DFT results

Crystal, System, Method, Remark, Result
low-density a-InGaZnO4 (ρ = 5.24 g/cm³), "Ga atom (bonded to 4 O at 1.81 to 1.88 Å), melt-quench model no. 8, without defects", r²SCAN, such values missed their lab check; a learned potential made the glass, quadrupole coupling C_Q of ⁷¹Ga 16.1 MHz; field-gradient asymmetry η 0.40
a-Ga2O3, "Ga atom (bonded to 4 O at 1.85 to 1.91 Å), melt-quench model no. 3, without defects", r2SCAN with semicore states, such values missed their lab check; a learned potential made the glass, quadrupole coupling C_Q of ⁷¹Ga 36.0 MHz
amorphous In-Ga-Zn oxide (In:Ga:Zn = 3:1:2), "Ga atom (bonded to 4 O; 3.78 Å from the defect) at interstitial H (charge +1; as a hydroxyl; nearest metals In at 2.6 Å, In at 2.7 Å, In at 2.7 Å, Zn at 2.9 Å and Ga at 3.0 Å)", r²SCAN, such values missed their lab check; a learned potential made the glass; the structure isn't a minimum in HSE06, quadrupole coupling C_Q of ⁷¹Ga 21.3 MHz; field-gradient asymmetry η 0.10
amorphous InGaO_x (In/Ga = 3/1), "Ga atom (bonded to 4 O; 3.17 Å from the defect) at an O vacancy (charge +2; the missing O was bonded to 1 In and 2 Ga; nearest metals Ga at 2.0 Å, Ga at 2.1 Å, In at 2.2 Å, Ga at 3.2 Å and In at 3.2 Å)", r²SCAN, such values missed their lab check; a learned potential made the glass, quadrupole coupling C_Q of ⁷¹Ga 19.4 MHz; field-gradient asymmetry η 0.69